First-principles data

vacuum-separated ZrO2 (110) slab containing 4 cation planes and constructed from the tetragonal structure (space group P42/nmc), indexed with a = 3.6 Å, b = 3.6 Å, c = 5.2 Å, slab cell relaxed in plane at fixed symmetry, per-area values normalized to the as-cut area, no adsorbates by r2SCAN+rVV10 (remark: not checked against measurements; keeps its phase only while its symmetry is held) → average net cation charge from Bader analysis in cation layer 1 from the surface, mean of both surfaces 2.60 e, average net cation charge from Bader analysis in cation layer 2 from the surface, mean of both surfaces 2.67 e
MgNi2Sn in Fm-3m, r2SCAN structure by PBEsol + Boltzmann transport with a constant relaxation time (remark: the same calculation in r2SCAN missed its lab check on Hall coefficients for a constant mean free path) → weak-field ordinary Hall coefficient at 295 K 0.335 ×10⁻¹⁰ m³/C
reaction ScCp2Cl* + Al(N(CH3)2)2* → ScCp2* + Al(N(CH3)2)2Cl* on Al/Sc-terminated Al3Sc(111) by r2SCAN+rVV10//rev-vdW-DF2 (remark: the same calculation in rev-vdW-DF2 missed its lab check) → ΔE‡ from the separately adsorbed reactants 0.50 eV
the reaction Mo((CH3)3CN)* → MoN* + CH3C(CH3)CH3* on Mo/N-terminated β-Mo2N(001) by rev-vdW-DF2 (remark: this method puts whole depositions too far uphill; the program warned about an electronic state) → reaction energy with each species adsorbed separately 0.03 eV
amorphous In-Ga-Zn oxide (In:Ga:Zn = 2:1:1), O atom (bonded to 2 In and 1 Ga; to 3 In and 1 Ga without the defect; 3.45 Å from the defect) at interstitial H (charge +1; as a hydroxyl; nearest metals Ga at 2.3 Å, Zn at 2.5 Å, In at 2.7 Å, Ga at 2.7 Å and Zn at 2.8 Å) by LAK on r2SCAN geometries (remark: such values missed their lab check; a learned potential made the glass) → ¹⁷O QCC (C_Q) -2.17 MHz
gas-phase reaction Ru(C2H5)Cp(CO) + Si(CH3)(OSiH3)3 → Ru(Si(OSiH3)3)(C2H5)(CH3)Cp(CO), second reactant: a molecular model of a methyl; surface modeled: a low-k organosilicate by PW6B95-D3(BJ)//ωB97X-D3(BJ) (remark: not checked against measurements; another of the model's groups binds in the highest saddle, which may lie too low; part of the path wasn't followed, so the barrier may be higher) → enthalpic barrier at 298 K from infinitely separated reactants along the singlet reaction path 62.0 kJ mol⁻¹
the reaction CH2NH* → CHNH* + H* on Co(0001) by rev-vdW-DF2 → length of the breaking C-H bond in the transition state 1.54 Å, abs(ν_imag) at the TS, rigid slab 806 cm^-1, q_Bader(ads) at the TS -0.57 e, zero-point vibrational energy correction to the forward reaction barrier -0.11 eV
a-MoO3 with 4.1 OH/nm² (Mo native oxide model), reaction O-H* + MoF6 → O-MoF5* + HF, surface cell area 1.46 nm² by optB88-vdW//r2SCAN+rVV10 (remark: not checked against measurements; one patch of a glass that a learned potential made) → ΔEr for non-interacting reactants going to non-interacting products -0.06 eV